Calculated properties

According to HSE06, on the structure from r²SCAN+rVV10, of the electrons alone, at long wavelengths, chalcopyrite magnesium germanium phosphide has a HSE06 refractive index of 2.821 and a birefringence Δn calculated with HSE06 of 0.083. According to HSE06, on the structure from r²SCAN, of the electrons alone, at long wavelengths, Mn3Si2Se6 (P-31c) has a HSE06 refractive index of 2.657 and a birefringence Δn calculated with HSE06 of 0.249. According to HSE06, on the structure from r²SCAN, of the electrons alone, at long wavelengths, Er₃O₄Cl (No. 63) has a HSE06 refractive index of 1.849 and a birefringence Δn calculated with HSE06 of 0.026. According to HSE06, on the structure from r²SCAN, of the electrons alone, at long wavelengths, scheelite-type potassium perrhenate has a HSE06 refractive index of 1.610 and a birefringence Δn calculated with HSE06 of 0.037. In the lab, KReO4 (I41/a) shows a refractive index of 1.643 (tetragonal, at 589 nm). At the HSE06, on the structure from r²SCANh, of the electrons alone, at long wavelengths level, Na₂Ta₄O₁₁ (No. 167) shows a HSE06 refractive index of 2.098 and a birefringence Δn calculated with HSE06 of 0.058. According to HSE06, on the structure from r²SCANh, of the electrons alone, at long wavelengths, BaHgS₂ (No. 26) has a HSE06 refractive index of 2.365 and a birefringence Δn calculated with HSE06 of 0.033. According to HSE06, on the structure from r²SCANh, of the electrons alone, at long wavelengths, CdAlSbTe (No. 29) has a HSE06 refractive index of 2.891 and a birefringence Δn calculated with HSE06 of 0.032. According to HSE06, on the structure from r²SCAN+U, of the electrons alone, at long wavelengths, spinel MnFe2O4 (Fd-3m) has a HSE06 refractive index of 2.308 and a birefringence Δn calculated with HSE06 of 0.000. Measurements on it find a refractive index of 2.3 (jacobsite, at 589 nm). According to HSE06, on the structure from r²SCAN+rVV10, of the electrons alone, at long wavelengths, zinc telluride has a HSE06 refractive index of 2.708 and a birefringence Δn calculated with HSE06 of 0.000. When it is measured, the refractive index is 3.01 (cubic, point group -43m, single crystal, at 616 nm). According to HSE06, on the structure from r²SCANh, of the electrons alone, at long wavelengths, TbSnO3Cl (C2/m) has a HSE06 refractive index of 1.869 and a birefringence Δn calculated with HSE06 of 0.036. At the HSE06, on the structure from r²SCANh, of the electrons alone, at long wavelengths level, LaGeS₃ (No. 14) shows a HSE06 refractive index of 2.445 and a birefringence Δn calculated with HSE06 of 0.045. According to HSE06, on the structure from r²SCAN, of the electrons alone, at long wavelengths, Ca₃Al₂Si₃O₁₂ (No. 230) has a HSE06 refractive index of 1.726 and a birefringence Δn calculated with HSE06 of 0.000. In experiments on it, the refractive index is 1.74 (grossular garnet, at 589 nm, natural mineral). According to HSE06, on the structure from r²SCANh, of the electrons alone, at long wavelengths, zinc(II) oxide has a HSE06 refractive index of 1.931 and a birefringence Δn calculated with HSE06 of 0.014. Experiment gives it a refractive index of 1.99 (powder, at 589 nm, average index) and a size of the birefringence of 0.016 (hexagonal, at 589 nm). According to HSE06, on the structure from r²SCANh, of the electrons alone, at long wavelengths, Ga₂BP₃O₁₂ (No. 176) has a HSE06 refractive index of 1.641 and a birefringence Δn calculated with HSE06 of 0.023. According to HSE06, on the structure from r²SCAN, of the electrons alone, at long wavelengths, Na₃MoN₃ (No. 9) has a HSE06 refractive index of 2.092 and a birefringence Δn calculated with HSE06 of 0.268. According to HSE06, on the structure from r²SCANh, of the electrons alone, at long wavelengths, BaW3O10 (P21/c) has a HSE06 refractive index of 1.952 and a birefringence Δn calculated with HSE06 of 0.150.